Calculated properties

r2SCAN+rVV10 gives hexagonal Eu-Zn compound EuZn5 (P6/mmm) a largest atomic moment of 6.76 μB, a magnetisation of 0.00 T, a size of the spin polarisation at Fermi level of 0.00 % and a lead of parallel spins over the best other order of -19 meV per magnetic atom.
r2SCAN meta-GGA predicts that monoclinic Ti-Ir compound Ti5Ir (C2/m) (remark: the magnetic order is undecided) has a largest atomic moment of 0.28 μB, a magnetisation of 0.00 T, a size of the spin polarisation at Fermi level of 0.00 % and a lead of parallel spins over the best other order of -4 meV per magnetic atom.
r2SCAN meta-GGA gives tetragonal Fe-Pt compound Fe4Pt (I4/m) a largest atomic moment of 2.96 μB, a magnetisation of 2.20 T, a size of the spin polarisation at Fermi level of 54 % and a lead of parallel spins over the best other order of 128 meV per magnetic atom.
r2SCAN meta-GGA predicts that orthorhombic scandium cobalt carbide (Sc3CoC4) (Immm) (remark: the magnetic order is undecided) has a largest atomic moment of 0.60 μB, a magnetisation of 0.00 T, a size of the spin polarisation at Fermi level of 0.00 % and a lead of parallel spins over the best other order of -7 meV per magnetic atom.
r2SCAN meta-GGA gives rhombohedral Ba24GeNb15O64 (R3m) (remark: the magnetic order is undecided) a largest atomic moment of 0.31 μB, a magnetisation of 0.01 T and a size of the spin polarisation at Fermi level of 100 %.
r2SCAN meta-GGA gives Hf2TiN (R-3m) a largest atomic moment of 0.91 μB, a magnetisation of 0.00 T, a size of the spin polarisation at Fermi level of 0.00 % and a lead of parallel spins over the best other order of -45 meV per magnetic atom.
r2SCAN+rVV10 predicts that triclinic cadmium zinc rhenium telluride (Cd8Zn3ReTe12) (P1) has a largest atomic moment of 0.51 μB, a magnetisation of 0.00 T and a lead of parallel spins over the best other order of -2 meV per magnetic atom.
r2SCAN+U+rVV10 gives monoclinic CuGeO3 (P2_1/c) (remark: the magnetic order is undecided) a largest atomic moment of 0.71 μB, a magnetisation of 0.00 T and a lead of parallel spins over the best other order of 0.0 meV per magnetic atom.